Calculated properties

Compound	Space group	System	Method	Remark	Surface energy [J/m²]	experiment
tantalum	Im$\bar{3}$m	(110) surface plane, 7.0 Å film	MS2	doubtful: it includes the strain energy of another functional's geometry	2.69	Ta (Im-3m): mean surface energy 2.5 J/m² (at the melting point)
PdNiSi2	P21/m	(001) surface, 5.8 Å film	GGA-PBEsol	-	1.90	-
Co-Ni-Al compound CoNiAl$_2$	P4/mmm	(110) surface plane, 11.9 Å film	PET-OMat-S (machine-learned potential)	-	1.76	-
niobium arsenide	I4$_1$md	(100) surface plane, 3.4 Å film	PET-OMat-S (machine-learned potential)	-	1.70	-
cobalt arsenide	Pnma	(010) surface plane, 3.5 Å film	r2SCAN+rVV10	doubtful: it includes the strain energy of another functional's geometry	0.98	-
MgZn4S5	R3m	(11-20) surface, 7.6 Å film	PBEsol+D3(BJ)	doubtful: it includes the strain energy of another functional's geometry	0.87	-
IrCoSi$_4$ (iridium cobalt silicide)	R$\bar{3}$m	(11$\bar{2}$0) surface plane, 3.9 Å film	SevenNet-l3i5 (machine-learned potential)	-	1.27	-
CsCl-type FeCo	-	(110) surface plane, 11.9 Å film	DFT-LDA	doubtful: it includes the strain energy of another functional's geometry	3.10	-
GaAlAsBi	R3m	(11-20) surface, 10.8 Å film	DFT-LDA	doubtful: it includes the strain energy of another functional's geometry	0.53	-
hafnium silicate	Cmmm	(010) surface plane, 6.6 Å film	GGA-PBE	-	0.91	-
hexagonal nickel selenide	P6$_3$/mmc	(10$\bar{1}$0) surface plane, 12.7 Å film	PET-OMat-S (machine-learned potential)	-	0.45	-
D023 zirconium trialuminide	I4/mmm	(100) surface plane, 10.0 Å film	GGA-PBEsol	-	1.86	-
ordered GeS$_{0.5}$Te$_{0.5}$	Cm	(010) surface plane, 6.0 Å film	DFT-LDA	doubtful: it includes the strain energy of another functional's geometry	0.48	-
titanium orthosilicate	Pmc2$_1$	(010) surface plane, 15.3 Å film	SCAN	doubtful: it includes the strain energy of another functional's geometry	1.46	-
RhTe2	Pa-3	(001) surface, 9.6 Å film	r2SCAN meta-GGA	-	0.45	-
MoW$_2$GeSi$_5$	Cm	(010) surface plane, 9.2 Å film	PET-OMat-S (machine-learned potential)	-	1.91	-
VTaC$_2$ (vanadium tantalum carbide)	P4/mmm	(110) surface plane, 10.9 Å film	GGA-PBE	-	1.41	-
Au-Ag-In compound Au$_3$AgIn	P3m1	(11$\bar{2}$0) surface plane, 4.6 Å film	PET-MAD-S 1.6 (machine-learned potential)	-	0.76	-
TaNbC (tantalum niobium carbide)	P3m1	(11$\bar{2}$0) surface plane, 6.2 Å film	GGA-PBE	-	3.31	-
CaZrSi$_2$ (calcium zirconium silicide)	Amm2	(010) surface plane, 4.1 Å film	MACE-MPA-0 (machine-learned potential)	-	1.29	-
CdO	F-43m	(110) surface, 14.6 Å film	GGA-PBE	-	0.69	CdO (Fm-3m): mean surface energy 0.5 J/m² (rough surface enthalpy from heat of dissolution of powder, heat of solution calorimetry)
Ti-W compound TiW$_6$	C2/m	(110) surface plane, 13.0 Å film	EAM (force field)	-	2.66	-
gallium phosphate	I$\bar{4}$	(100) surface plane, 9.9 Å film	r2SCAN meta-GGA	doubtful: it includes the strain energy of another functional's geometry	1.03	-
orthorhombic ZnSb	Pbca	(010) surface, 3.9 Å film	GGA-PBE	-	0.28	-